Relaxed structures from a DFT study of interstitial C near the interface of amorphous Al2O3 on amorphous InGaZn4O7

They can include metastable forms and reference structures, such as a clean host or a free molecule. Learned potentials proposed many of the starting structures, and made any amorphous part.

A periodic cell (Al52CGa11In11O155Zn44), relaxed in HSE06:
274
Lattice="11 0 0 0 11 0 0 0 25.5228" pbc="T T T"
Al 3.626 1.35 0.014
Zn 3.426 4.406 0.113
O 8.526 7.759 0.146
Zn 0.569 1.375 0.183
O 5.407 4.092 0.283
Al 10.696 4.616 0.356
Zn 2.195 7.036 0.413
Zn 10.482 7.911 0.385
Zn 5.082 8.613 0.376
Ga 6.65 0.5 0.497
O 6.975 9.723 0.558
In 7.54 5.846 0.666
O 3.196 8.859 0.777
Zn 8.628 2.282 1.442
O 2.936 5.655 1.474
O 6 7.215 1.46
O 3.951 1.876 1.675
O 10.463 1.582 1.84
O 7.774 3.991 2.039
O 6.845 1.399 2.083
O 10.857 4.501 2.134
O 0.847 7.636 2.093
In 7.738 8.472 2.1
In 5.696 3.234 2.281
Zn 4.442 6.528 2.393
Zn 1.325 5.745 2.618
O 8.664 6.617 2.555
Zn 2.358 8.928 2.623
Zn 10.729 10.912 2.797
O 9.523 9.392 2.932
Ga 3.057 0.984 3.04
O 1.683 10.709 3.043
Zn 0.34 2.811 3.174
O 4.839 4.894 3.344
Zn 10.462 7.721 3.533
In 8.932 4.841 3.63
O 3.78 7.936 3.628
O 6.947 9.605 3.624
O 4.403 0.04 3.837
Zn 6.309 0.667 3.845
O 2.186 2.471 3.796
O 5.571 2.556 4.359
Zn 5.282 8.958 4.434
O 1.937 5.486 4.476
Ga 8.633 10.023 4.582
O 10.201 3.41 4.693
In 3.409 3.887 4.671
O 10.269 0.171 4.784
Zn 5.742 5.731 4.856
O 0.905 8.39 4.86
O 9.951 6.313 5.027
Zn 2.596 7.339 5.087
Zn 0.999 10.33 5.223
O 7.573 5.029 5.274
O 7.668 0.434 5.352
O 6.342 7.383 5.563
Zn 4.258 0.488 5.721
In 0.365 4.84 5.755
O 8.919 8.635 5.757
Zn 9.417 1.548 5.937
Ga 8.117 6.873 5.9
O 4.639 4.639 6.106
O 2.409 0.236 6.208
In 6.452 3.228 6.184
O 5.076 9.753 6.195
In 10.728 7.942 6.595
O 1.805 3.594 6.675
O 3.244 7.737 6.855
Zn 6.626 10.812 6.904
O 5.372 1.467 7.021
Zn 1.519 1.668 7.042
O 8.191 2.465 7.146
Zn 5.327 8.146 7.237
O 0.556 6.171 7.428
Zn 2.774 9.598 7.447
O 0.736 9.481 7.469
O 10.703 1.474 7.601
O 8.739 6.926 7.721
Zn 4.694 5.122 7.989
O 6.266 4.05 8.196
Zn 2.327 6.792 8.24
O 6.76 9.65 8.44
Ga 1.979 3.837 8.533
O 5.611 6.765 8.538
Zn 4.242 1.185 8.58
Zn 9.709 2.864 8.552
Zn 0.045 10.832 8.651
Zn 7 2.371 8.804
Zn 7.321 5.635 8.836
O 2.563 2.122 8.897
O 3.84 10.304 8.926
Zn 10.258 5.725 8.97
O 3.12 5.126 9.121
In 8.322 8.523 9.138
O 8.799 4.473 9.348
O 0.405 4.011 9.425
O 9.513 10.122 9.696
O 5.695 1.401 9.932
O 2.368 7.736 9.863
O 8.569 2.041 10.077
Zn 5.706 10.243 10.091
O 10.472 7.116 10.288
O 1.178 10.959 10.259
O 7.553 7.093 10.413
Zn 5.542 7.275 10.402
In 2.856 9.608 10.693
Ga 8.578 0.37 10.822
In 2.152 1.683 10.982
Ga 8.433 3.672 11.112
Ga 1.111 7.254 11.079
Zn 3.485 5.094 11.237
O 4.772 8.84 11.241
Ga 5.413 2.462 11.396
O 6.615 3.882 11.36
Zn 0.419 4.393 11.391
Zn 10.791 9.956 11.406
O 7.192 10.374 11.36
O 3.712 3.17 11.493
Zn 8.998 6.947 11.732
O 3.491 0.309 11.818
O 9.611 4.919 11.851
O 4.96 6.134 11.943
O 1.725 5.756 12.057
O 1.214 8.807 12.052
O 9.803 0.42 12.168
O 0.739 2.649 12.16
O 9.427 8.644 12.652
Zn 6.478 5.285 12.784
O 8.471 2.622 12.889
Zn 4.746 7.843 12.977
Zn 7.764 9.572 13.019
O 5.639 1.62 13.132
Ga 10.2 1.965 13.126
Al 4.127 0.52 13.418
O 8.011 6.224 13.608
Zn 0.039 8.562 13.703
Zn 9.675 5.267 13.803
O 3.024 7.518 13.879
Al 2.027 6.053 14.036
Ga 7.129 2.402 14.116
Zn 4.326 3.232 14.088
O 6.36 8.316 14.094
Zn 1.578 2.675 14.153
O 2.74 4.408 14.231
O 0.242 6.648 14.237
O 3.197 1.644 14.289
O 6.202 4.048 14.34
O 4.245 9.971 14.331
O 0.207 1.234 14.42
O 10.539 3.719 14.409
O 7.229 10.631 14.6
O 1.26 9.617 14.843
Al 2.875 8.906 14.941
Al 7.579 7.299 14.97
Al 5.811 9.747 15.242
Al 0.389 10.991 15.559
O 7.816 1.871 15.767
O 9.061 7.799 15.826
O 9.733 10.402 15.946
Al 8.146 0.163 15.974
O 4.359 5.66 15.995
O 1.845 5.987 15.989
Al 10.77 3.754 16.125
Al 2.976 4.411 16.142
Al 5.912 4.753 16.058
Al 0.209 6.682 16.059
O 4.612 3.219 16.16
O 6.82 6.356 16.222
O 1.503 3.24 16.265
O 5.345 0.143 16.547
O 10.126 5.399 16.613
O 3.206 8.393 16.58
O 6.398 8.879 16.68
Al 9.749 8.939 16.942
O 7.413 4.136 16.982
O 0.919 0.532 17.061
Al 4.857 1.761 17.116
O 0.35 8.168 17.058
O 9.857 2.855 17.261
Al 3.527 6.462 17.388
Al 1.63 1.988 17.539
Al 7.974 2.507 17.528
Al 8.57 5.329 17.564
O 7.754 10.988 17.713
Al 6.433 7.428 17.776
Al 1.945 8.626 17.819
O 3.299 1.526 17.942
O 3.088 4.697 17.923
Al 6.099 10.22 17.954
O 6.185 2.32 18.211
O 5.044 6.512 18.414
O 7.788 6.568 18.57
O 2.444 7.168 18.603
O 9.482 9.378 18.64
O 2.246 10.015 18.815
O 1.105 2.923 18.936
O 5.961 8.794 19.041
O 8.791 1.854 19.095
Al 10.199 3.027 19.115
O 9.165 4.531 19.122
Al 8.953 0.089 19.232
Al 3.342 0.322 19.237
O 5.103 0.12 19.292
Al 2.539 4.17 19.482
Al 5.769 3.068 19.732
Al 10.043 8.432 19.998
O 3.981 3.095 20.116
O 6.469 4.668 20.084
O 1.154 5.274 20.05
Al 5.201 5.909 20.063
O 0.762 8.382 20.091
O 10.702 0.209 20.2
Al 8.186 5.601 20.165
Al 2.048 6.939 20.308
O 9.382 6.93 20.446
Al 1.201 10.116 20.39
Al 5.026 8.628 20.531
O 7.736 10.698 20.511
O 3.571 5.569 20.604
Al 6.109 0.299 20.818
O 2.456 0.402 20.77
O 3.307 8.329 20.942
O 10.536 2.976 20.953
O 5.938 2.025 21.159
O 5.854 7.152 21.153
Al 0.594 4.312 21.376
Al 10.74 1.348 21.647
O 9.577 9.102 21.586
O 5.249 9.978 21.621
Al 4.287 2.627 21.862
O 2.189 3.745 22.019
O 8.356 5.607 22.076
O 1.851 6.658 22.113
Al 9.039 7.34 22.149
Al 8.368 10.264 22.171
O 0.966 10.05 22.33
O 9.265 0.859 22.435
Al 3.264 5.346 22.473
Al 2.358 0.318 22.559
Al 2.982 8.076 22.718
O 3.962 1.149 22.771
O 4.646 4.125 22.799
O 1.062 1.599 22.925
O 10.901 4.872 22.917
O 7.61 8.052 22.893
O 6.889 0.052 23.027
Al 5.964 7.259 23.041
O 4.212 6.832 23.11
O 8.406 3.197 23.207
O 10.43 7.468 23.282
Al 9.184 4.785 23.351
Al 10.652 9.295 23.367
Al 5.081 10.53 23.373
C 7.152 3.035 23.542
O 3.262 9.848 23.471
Al 8.016 1.327 23.585
Al 0.876 6.376 23.644
Al 1.649 3.271 23.744
O 9.011 9.871 23.89
Al 5.829 4.383 24.094
O 2.285 5.097 24.067
O 5.725 8.832 24.091
O 6.501 5.987 24.23
O 1.963 7.868 24.205
Al 7.672 8.902 24.529
O 3.013 2.75 24.758
Al 2.135 9.581 24.989
O 5.063 0.422 25.062
O 0.394 3.205 25.084
O 9.096 4.843 25.124
O 0.324 9.525 25.072
O 8.165 1.321 25.329
O 0.365 6.17 25.415
O 2.176 0.332 25.484

A periodic cell (Al52CGa11In11O155Zn44, net moment 2 μB), relaxed in HSE06:
274
Lattice="11 0 0 0 11 0 0 0 25.5228" pbc="T T T"
Al 3.629 1.358 0.029
Zn 3.339 4.402 0.147
Zn 0.586 1.383 0.225
O 8.524 7.756 0.152
O 5.3 4.131 0.348
Al 10.684 4.602 0.328
Zn 2.18 7.05 0.41
Zn 10.482 7.93 0.363
Zn 5.079 8.625 0.37
Ga 6.663 0.509 0.507
In 7.548 5.838 0.639
O 6.969 9.726 0.567
O 3.192 8.87 0.768
Zn 8.62 2.325 1.459
O 2.895 5.676 1.493
O 5.998 7.218 1.457
O 3.931 1.883 1.689
O 10.458 1.6 1.856
O 7.749 4.026 2.035
O 6.837 1.428 2.079
O 10.843 4.498 2.109
O 0.824 7.665 2.073
In 7.721 8.469 2.11
In 5.666 3.254 2.293
Zn 4.433 6.531 2.383
Zn 1.278 5.768 2.614
O 8.685 6.636 2.565
Zn 2.345 8.94 2.614
Zn 10.713 10.928 2.814
O 9.5 9.411 2.938
O 1.669 10.718 3.045
Ga 3.04 0.991 3.052
Zn 0.333 2.832 3.18
O 4.805 4.91 3.366
Zn 10.436 7.732 3.518
In 8.911 4.857 3.636
O 3.765 7.945 3.619
O 6.928 9.613 3.628
O 4.396 0.05 3.839
Zn 6.303 0.681 3.84
O 2.173 2.481 3.809
O 5.581 2.562 4.359
Zn 5.255 8.978 4.432
O 1.898 5.502 4.474
Ga 8.616 10.028 4.587
O 10.184 3.432 4.687
In 3.37 3.914 4.688
O 10.258 0.177 4.796
O 0.883 8.395 4.847
Zn 5.718 5.743 4.869
O 9.927 6.327 5.045
Zn 2.577 7.351 5.076
Zn 0.984 10.331 5.24
O 7.552 5.039 5.276
O 7.654 0.439 5.357
O 6.33 7.395 5.566
Zn 4.255 0.51 5.719
In 0.339 4.852 5.765
O 8.901 8.65 5.774
Zn 9.403 1.542 5.95
Ga 8.104 6.883 5.907
O 4.623 4.639 6.117
O 2.406 0.248 6.201
In 6.446 3.238 6.183
O 5.049 9.761 6.201
In 10.717 7.949 6.589
O 1.791 3.605 6.671
O 3.234 7.737 6.845
Zn 6.61 10.812 6.903
O 5.37 1.475 7.023
Zn 1.512 1.675 7.036
O 8.189 2.476 7.147
Zn 5.32 8.148 7.234
O 0.545 6.182 7.433
O 0.738 9.492 7.449
Zn 2.788 9.607 7.431
O 10.699 1.476 7.605
O 8.724 6.926 7.728
Zn 4.689 5.125 7.998
O 6.262 4.054 8.199
Zn 2.32 6.799 8.236
O 6.75 9.652 8.438
Ga 1.974 3.842 8.531
O 5.605 6.769 8.538
Zn 4.24 1.189 8.58
Zn 9.709 2.867 8.554
Zn 0.048 10.83 8.647
Zn 7 2.375 8.802
Zn 7.319 5.638 8.835
O 2.56 2.127 8.893
O 3.836 10.309 8.925
Zn 10.253 5.729 8.973
O 3.112 5.13 9.123
In 8.312 8.527 9.135
O 8.796 4.475 9.35
O 0.401 4.012 9.423
O 9.514 10.12 9.69
O 5.696 1.401 9.93
O 2.37 7.736 9.862
O 8.569 2.041 10.077
Zn 5.703 10.246 10.092
O 10.476 7.116 10.293
O 1.178 10.957 10.257
O 7.552 7.096 10.416
Zn 5.54 7.276 10.402
In 2.856 9.607 10.69
Ga 8.58 0.369 10.818
In 2.155 1.681 10.976
Ga 8.436 3.672 11.111
Ga 1.117 7.251 11.081
Zn 3.488 5.091 11.235
O 4.773 8.841 11.241
Ga 5.416 2.46 11.396
O 6.619 3.878 11.364
Zn 0.421 4.39 11.389
Zn 10.79 9.948 11.401
O 7.196 10.37 11.356
O 3.715 3.167 11.491
Zn 9 6.947 11.729
O 3.494 0.308 11.816
O 9.614 4.918 11.849
O 4.963 6.131 11.941
O 1.729 5.752 12.056
O 1.218 8.806 12.051
O 9.806 0.416 12.165
O 0.744 2.646 12.157
O 9.431 8.642 12.651
Zn 6.482 5.284 12.782
O 8.481 2.622 12.89
Zn 4.75 7.839 12.974
Zn 7.765 9.566 13.015
O 5.645 1.616 13.131
Ga 10.207 1.959 13.121
Al 4.133 0.517 13.415
O 8.015 6.22 13.608
Zn 0.043 8.56 13.701
Zn 9.68 5.265 13.8
O 3.028 7.513 13.873
Al 2.033 6.048 14.032
Ga 7.137 2.4 14.113
Zn 1.585 2.673 14.149
Zn 4.333 3.228 14.086
O 6.362 8.306 14.096
O 2.751 4.405 14.229
O 0.249 6.648 14.235
O 3.204 1.639 14.29
O 6.211 4.045 14.339
O 4.252 9.967 14.327
O 0.21 1.233 14.421
O 10.558 3.724 14.405
O 7.237 10.616 14.602
O 1.269 9.616 14.839
Al 2.882 8.902 14.932
Al 7.583 7.294 14.971
Al 5.816 9.737 15.245
Al 0.4 10.988 15.559
O 7.825 1.86 15.762
O 9.063 7.799 15.825
Al 8.159 0.152 15.969
O 4.37 5.655 16
O 1.851 5.978 15.985
O 9.748 10.397 15.956
Al 10.787 3.758 16.12
Al 2.985 4.408 16.144
Al 5.923 4.749 16.056
Al 0.22 6.677 16.055
O 4.62 3.214 16.157
O 6.833 6.349 16.228
O 1.517 3.237 16.264
O 5.354 0.133 16.547
O 10.135 5.399 16.615
O 3.218 8.384 16.568
O 6.394 8.866 16.685
Al 9.756 8.928 16.946
O 7.425 4.13 16.978
O 0.361 8.163 17.049
O 0.94 0.529 17.058
Al 4.869 1.753 17.105
O 9.87 2.856 17.25
Al 3.543 6.456 17.393
Al 1.646 1.987 17.538
Al 7.99 2.504 17.517
Al 8.579 5.326 17.563
O 7.769 10.965 17.706
Al 6.448 7.421 17.786
Al 1.957 8.616 17.801
O 3.317 1.523 17.943
O 3.096 4.692 17.929
Al 6.112 10.208 17.956
O 6.197 2.312 18.197
O 5.054 6.514 18.42
O 7.808 6.564 18.576
O 2.458 7.169 18.601
O 9.483 9.343 18.65
O 2.265 9.997 18.803
O 1.115 2.918 18.935
O 8.813 1.837 19.072
Al 10.21 3.019 19.103
O 9.167 4.516 19.12
O 5.985 8.788 19.055
Al 8.985 0.074 19.207
Al 3.359 0.308 19.224
O 5.117 0.105 19.295
Al 2.54 4.173 19.495
Al 5.771 3.082 19.702
O 1.142 5.284 20.034
Al 10.033 8.399 20.021
O 3.994 3.117 20.128
O 6.463 4.679 20.07
Al 5.195 5.918 20.073
O 0.756 8.358 20.087
O 10.74 0.189 20.152
Al 8.18 5.57 20.173
Al 2.046 6.937 20.303
Al 1.227 10.084 20.374
O 9.371 6.897 20.489
Al 5.045 8.643 20.548
O 7.765 10.714 20.495
O 3.559 5.591 20.607
Al 6.141 0.323 20.809
O 2.474 0.39 20.752
O 10.547 2.963 20.942
O 3.314 8.359 20.95
O 5.966 2.042 21.116
O 5.849 7.154 21.171
Al 0.57 4.332 21.364
Al 10.84 1.328 21.588
O 9.569 9.084 21.604
O 5.322 9.988 21.64
Al 4.373 2.639 21.866
O 2.156 3.784 22.003
O 8.349 5.517 22.091
O 1.833 6.67 22.114
Al 8.379 10.279 22.133
Al 9.035 7.262 22.199
O 0.988 10.037 22.302
O 9.428 0.781 22.435
Al 2.4 0.31 22.538
Al 3.237 5.356 22.477
O 4.011 1.148 22.744
Al 2.965 8.094 22.72
O 4.602 4.144 22.822
O 1.125 1.594 22.889
O 10.859 4.857 22.907
O 7.617 7.986 22.935
O 6.942 0.203 22.998
O 4.191 6.85 23.12
Al 5.948 7.247 23.057
O 8.325 2.987 23.178
Al 9.146 4.588 23.32
O 10.43 7.488 23.299
Al 10.635 9.318 23.33
Al 5.111 10.582 23.37
O 3.273 9.868 23.473
Al 0.849 6.373 23.646
Al 8.273 1.217 23.663
C 7.075 3.137 23.651
Al 1.656 3.259 23.716
O 8.956 9.909 23.887
O 2.254 5.099 24.07
O 5.745 8.868 24.083
Al 5.741 4.374 24.168
O 1.948 7.883 24.208
O 6.442 5.974 24.264
Al 7.66 8.883 24.54
O 3.009 2.745 24.75
O 0.304 9.562 25.036
Al 2.124 9.597 24.982
O 5.081 0.455 25.061
O 0.387 3.184 25.054
O 9.079 4.773 25.09
O 8.227 1.284 25.379
O 0.34 6.168 25.412
O 2.182 0.336 25.506

A periodic cell (Al52CGa11In11O155Zn44, charge +1, net moment 1 μB), relaxed in HSE06:
274
Lattice="11 0 0 0 11 0 0 0 25.5228" pbc="T T T"
Zn 3.41 4.409 0.096
O 5.324 3.726 0.156
O 8.628 7.798 0.217
Zn 5.183 8.621 0.344
Al 10.8 4.681 0.439
Zn 2.248 7.055 0.4
Ga 6.632 0.498 0.525
O 7.029 9.728 0.54
Zn 10.541 7.906 0.601
Zn 0.653 0.485 0.658
In 7.599 5.822 0.685
O 3.307 8.854 0.746
O 3.01 5.686 1.433
O 6.051 7.19 1.418
Zn 8.631 2.286 1.489
O 3.958 1.832 1.629
O 10.44 1.492 1.832
O 6.854 1.349 2.121
O 7.711 3.979 2.067
O 0.117 4.424 2.106
O 0.887 7.634 2.124
In 7.758 8.442 2.141
In 5.667 3.183 2.294
Zn 4.497 6.539 2.415
O 8.714 6.556 2.543
O 1.629 10.784 2.522
Zn 2.393 8.964 2.606
Zn 1.454 5.75 2.672
Ga 3.033 0.973 2.974
O 9.513 9.358 3.012
Zn 10.702 10.915 3.042
Zn 0.348 2.761 3.17
O 4.835 4.872 3.333
Zn 10.483 7.694 3.614
O 3.747 7.929 3.615
O 6.904 9.564 3.631
In 8.849 4.807 3.706
O 2.174 2.401 3.81
O 4.309 10.974 3.809
Zn 6.247 0.623 3.859
O 5.474 2.509 4.372
O 1.964 5.471 4.521
Zn 5.238 8.935 4.464
Ga 8.555 9.977 4.642
O 10.164 3.37 4.661
In 3.408 3.821 4.703
O 10.234 0.125 4.908
Zn 5.695 5.72 4.879
O 0.88 8.393 4.914
O 9.924 6.286 5.062
Zn 2.575 7.339 5.115
O 7.52 5.019 5.331
O 7.612 0.419 5.354
O 6.303 7.381 5.57
Zn 0.818 10.248 5.617
Zn 4.2 0.497 5.689
In 0.358 4.794 5.758
O 8.879 8.61 5.812
Ga 8.069 6.856 5.945
Zn 9.377 1.577 5.951
O 4.631 4.62 6.126
In 6.4 3.205 6.214
O 5.017 9.759 6.207
O 2.378 0.205 6.255
O 1.826 3.572 6.68
In 10.675 7.85 6.663
O 3.246 7.73 6.875
Zn 6.569 10.824 6.923
O 5.318 1.458 7.006
Zn 1.523 1.671 7.078
O 8.155 2.45 7.163
Zn 5.338 8.151 7.258
O 0.567 6.115 7.46
O 0.693 9.44 7.503
Zn 2.85 9.588 7.457
O 10.695 1.458 7.611
O 8.734 6.908 7.749
Zn 4.677 5.12 8.004
O 6.235 4.032 8.232
Zn 2.319 6.791 8.255
O 6.724 9.622 8.431
Ga 1.964 3.852 8.537
O 5.604 6.755 8.547
Zn 4.231 1.203 8.587
Zn 9.712 2.853 8.563
Zn 0.021 10.829 8.679
Zn 7.01 2.376 8.834
O 2.564 2.143 8.931
Zn 7.298 5.615 8.866
Zn 10.251 5.697 8.991
O 3.841 10.323 8.958
In 8.301 8.521 9.146
O 3.109 5.126 9.15
O 0.396 3.987 9.448
O 8.784 4.458 9.353
O 9.492 10.118 9.717
O 5.687 1.405 9.935
O 2.363 7.748 9.872
O 8.576 2.037 10.096
Zn 5.685 10.244 10.09
O 10.464 7.123 10.276
O 1.161 10.962 10.272
O 7.532 7.091 10.427
Zn 5.521 7.285 10.4
In 2.841 9.618 10.708
Ga 8.563 0.369 10.838
In 2.139 1.693 10.983
Ga 8.435 3.676 11.117
Ga 1.097 7.266 11.075
Zn 3.473 5.102 11.218
O 4.755 8.846 11.248
Ga 5.412 2.469 11.39
O 6.615 3.885 11.358
Zn 0.415 4.397 11.402
Zn 10.778 9.965 11.412
O 7.171 10.37 11.356
O 3.721 3.187 11.579
Zn 8.996 6.951 11.713
O 3.471 0.328 11.823
O 9.607 4.94 11.842
O 4.941 6.136 11.939
O 1.714 5.771 12.062
O 1.195 8.812 12.062
O 9.777 0.41 12.202
O 0.736 2.651 12.166
O 9.404 8.63 12.663
Zn 6.471 5.3 12.756
O 8.47 2.644 12.887
Zn 4.721 7.839 12.962
Zn 7.748 9.564 13.003
O 5.639 1.616 13.122
Ga 10.193 1.973 13.121
Al 4.118 0.548 13.413
O 7.989 6.215 13.615
Zn 0.017 8.58 13.703
Zn 9.671 5.293 13.787
O 3.005 7.541 13.872
Zn 4.286 3.279 13.986
Al 2.016 6.078 14
Ga 7.107 2.423 14.086
Zn 1.577 2.694 14.144
O 6.314 8.293 14.101
O 2.725 4.447 14.242
O 0.244 6.667 14.241
O 3.203 1.669 14.31
O 6.165 4.059 14.318
O 4.22 9.989 14.301
O 0.197 1.271 14.435
O 10.558 3.746 14.363
O 7.21 10.598 14.589
O 1.234 9.646 14.849
Al 7.551 7.303 14.948
Al 2.85 8.943 14.905
Al 5.772 9.743 15.211
Al 0.365 0.021 15.562
O 7.797 1.87 15.728
O 8.986 7.849 15.823
Al 8.128 0.167 15.935
O 9.719 10.424 15.945
Al 5.879 4.738 16.03
O 4.383 5.712 16.006
O 1.871 6.037 16.012
Al 0.226 6.685 16.05
O 4.562 3.252 16.146
Al 10.755 3.775 16.075
Al 2.988 4.442 16.139
O 1.492 3.289 16.266
O 6.906 6.326 16.269
O 5.313 0.148 16.501
O 10.083 5.426 16.532
O 3.178 8.454 16.555
O 6.29 8.877 16.672
Al 9.71 8.957 16.927
Al 4.786 1.751 17.04
O 7.358 4.116 16.95
O 0.301 8.175 17.035
O 0.866 0.568 17.075
O 9.845 2.865 17.194
Al 3.483 6.538 17.348
Al 8.461 5.428 17.383
Al 1.589 2.028 17.525
Al 7.956 2.515 17.474
Al 1.889 8.671 17.749
O 7.737 10.979 17.679
Al 6.436 7.496 17.79
O 3.248 1.507 17.921
O 3.102 4.753 17.928
Al 6.069 10.236 17.912
O 6.131 2.264 18.142
O 4.984 6.695 18.419
O 7.849 6.676 18.548
O 2.386 7.24 18.574
O 9.443 9.348 18.647
O 2.073 10.011 18.825
O 1.057 2.975 18.923
O 8.792 1.885 19.031
Al 10.157 3.099 19.034
O 9.107 4.578 18.982
O 6.128 8.855 19.085
O 5.005 0.058 19.247
Al 8.937 0.115 19.18
Al 3.24 0.277 19.205
Al 2.474 4.227 19.462
Al 5.641 3.09 19.586
O 6.332 4.706 19.798
O 1.102 5.395 19.958
Al 8.057 5.555 19.992
Al 5.118 5.963 20.008
Al 9.857 8.282 19.983
O 3.879 3.103 20.076
O 0.6 8.354 20.197
O 10.618 0.266 20.275
Al 2.012 7.016 20.274
Al 1.067 10.113 20.42
Al 5.124 8.63 20.523
O 7.745 10.9 20.495
O 3.527 5.584 20.587
Al 6.069 0.337 20.698
O 9.216 6.751 20.724
O 2.415 0.337 20.776
O 10.466 3.128 20.926
O 3.384 8.335 20.885
O 5.881 2.056 21.024
O 5.914 7.106 21.16
Al 0.484 4.521 21.3
O 9.3 9.113 21.458
Al 10.733 1.506 21.605
O 5.366 9.992 21.6
Al 4.295 2.601 21.765
O 7.817 4.683 21.77
O 2.037 3.893 21.964
O 1.876 6.744 22.089
Al 8.43 10.528 22.116
Al 9.194 7.524 22.303
Al 3.224 5.36 22.444
O 0.913 10.115 22.419
O 9.236 1.175 22.521
Al 2.346 0.342 22.569
O 3.95 1.186 22.749
C 8.142 3.965 22.694
O 10.73 5.282 22.715
Al 3.055 8.083 22.663
O 1.084 1.67 22.802
O 4.585 4.062 22.761
O 6.887 0.249 22.997
O 4.237 6.811 23.096
Al 6 7.131 23.089
O 7.743 7.606 23.172
O 7.177 3.21 23.287
O 10.567 7.728 23.348
Al 5.14 10.541 23.327
O 3.364 9.811 23.369
Al 7.895 1.534 23.602
Al 1.65 3.255 23.645
Al 0.901 6.494 23.625
Al 10.737 9.463 23.589
Al 9.792 4.247 23.745
O 8.996 9.913 23.801
O 2.261 5.147 24.033
O 5.859 8.821 24.017
Al 5.761 4.199 24.067
O 2.015 7.929 24.197
O 6.429 5.773 24.267
O 0.129 3.471 24.626
Al 7.745 8.844 24.551
O 2.849 2.781 24.809
Al 2.325 9.562 24.933
O 5.098 0.44 25.002
O 2.308 0.314 25.205
O 8.014 1.513 25.3
O 9.138 4.737 25.3
O 0.413 9.647 25.257
O 0.372 6.233 25.39
Al 3.668 1.412 25.46
